Ru(0001) slab with an ordered (2×2) overlayer of O adatoms in threefold hcp positions (¼ monolayer), surface Ru atom (bonded to O and 9 Ru, and to I of the adsorbate; 1.1 Å below the adsorbate-free surface's top heavy atom; one of 3 alike) beside intact adsorbed TiI4, 0.99 nm⁻² coverage by RPBE ΔSCF on r²SCAN+rVV10 geometries (remark: its lab check passed, but had no case like this; partly dissociated, with a bond stretched by over 18%; at best metastable, as a reacted form is lower; a bond of the surface opens) → ruthenium 3d5/2 electron binding energy below the Fermi level after calibration against a single experimental peak 280.11 eV, ΔEB(Ru 3d5/2) relative to the substrate line 0.12 eV
clean (110)-oriented RuAl surface, surface Ru atom (bonded to 6 Al and 4 Ru, and to C and Ga of the adsorbate; 0.2 Å above the adsorbate-free surface's top heavy atom) beside intact adsorbed GaEt3, 1.00 nm⁻² coverage by RPBE ΔSCF on r²SCAN+rVV10 geometries (remark: its lab check passed, but had no case like this; partly dissociated, with a bond stretched by over 18%; its calibration, in a metal, may not carry over; at best metastable, as a reacted form is lower) → ruthenium 3d5/2 electron binding energy below the Fermi level after calibration against a single experimental peak 278.95 eV